DFT results

1. hexagonal VLuN2 (space group P6_3/mmc), at the lattice parameters of LuNbN2: DFT (r2SCAN) (remark: without LO-TO splitting) top optical phonon 627 cm-1
2. rhombohedral Mo4Nb (space group R-3m): hybrid DFT (HSE06) (remark: without LO-TO splitting) top optical phonon 254 cm-1
3. LaPd2In (space group R-3m): hybrid DFT (HSE06) (remark: without LO-TO splitting) top optical phonon 167 cm-1
4. orthorhombic Si4C3Ge (space group Pmm2), at 12 gigapascals: hybrid DFT (HSE06) (remark: without LO-TO splitting) top optical phonon 891 cm-1
5. MgRh3B (space group Amm2): DFT (PBEsol) (remark: without LO-TO splitting) top optical phonon 627 cm-1
6. trigonal ZrP2O6F2 (space group P-3m1), biaxially strained by +3% in the (0001) plane, cell otherwise fixed: HSE06+D3(BJ) (remark: without LO-TO splitting) top optical phonon 1135 cm-1
7. cubic SnNi3N (space group Pm-3m), biaxially strained by +1.5% in the (111) plane: hybrid DFT (HSE06) (remark: without LO-TO splitting) top optical phonon 537 cm-1
8. tetragonal InZrSe (space group P4/nmm): SevenNet-0 (machine-learned potential) (remark: without LO-TO splitting) top optical phonon 217 cm-1
9. Ba2SrNa (space group P4mm): PET-MAD-S 1.6 (machine-learned potential) (remark: without LO-TO splitting) top optical phonon 121 cm-1
10. rhombohedral ordered Cd0.25Zn0.75Se0.75Te0.25 (space group R3m): DFT (PBEsol) (remark: without LO-TO splitting) top optical phonon 233 cm-1
11. rhombohedral CaHfO3 (calcium hafnate) (space group R-3): DFT (PBEsol) (remark: without LO-TO splitting) top optical phonon 655 cm-1
12. tetragonal AuCs5Cl4 (space group I4/mmm), at the lattice parameters of Cs5AuBr4: DFT (PBEsol) (remark: without LO-TO splitting) top optical phonon 120 cm-1
13. NaCdPSe4 (space group I-4): DFT (PBEsol) (remark: without LO-TO splitting) top optical phonon 426 cm-1
14. Mg2Zn2S3Te (space group P3m1): DFT (r2SCAN) (remark: without LO-TO splitting) top optical phonon 402 cm-1
15. SnHfO4 (space group Pmmm), on the lattice of SnGeO4: DFT (r2SCAN) (remark: without LO-TO splitting) top optical phonon 966 cm-1
16. cubic manganese hexafluorozirconate, biaxially strained by +0.5% in the (001) plane: PET-OMat-S (machine-learned potential) (remark: without LO-TO splitting) top optical phonon 613 cm-1
17. tetragonal Al2ZnAuLa (space group I-4m2): PET-MAD-S 1.6 (machine-learned potential) (remark: without LO-TO splitting) top optical phonon 347 cm-1
18. tetragonal Ag2SeI4 (space group I4/m), at the lattice parameters of Ag2TeI4: DFT (r2SCAN) (remark: without LO-TO splitting) top optical phonon 135 cm-1
19. orthorhombic Sn5Ge2Pb3 (space group Imm2): DFT (r2SCAN) (remark: without LO-TO splitting) top optical phonon 211 cm-1
20. Mo3Ni (space group Pm-3n): PET-OMat-S (machine-learned potential) (remark: without LO-TO splitting) top optical phonon 286 cm-1
21. Ca2ZnWO6 (space group I4/m): DFT (r2SCAN) (remark: without LO-TO splitting) top optical phonon 860 cm-1
22. rhombohedral InNbO2 (space group R-3m): vdW-DF-C09 (remark: without LO-TO splitting) top optical phonon 512 cm-1
23. tetragonal ordered Mg0.25Zn0.75ZrRh (space group I4mm), uniaxial [001] strain of -0.8%: PET-OMat-S (machine-learned potential) (remark: without LO-TO splitting) top optical phonon 294 cm-1
24. tetragonal ordered ZrNiGe0.5Si0.5 (space group P4mm): DFT (PBEsol) (remark: without LO-TO splitting) top optical phonon 373 cm-1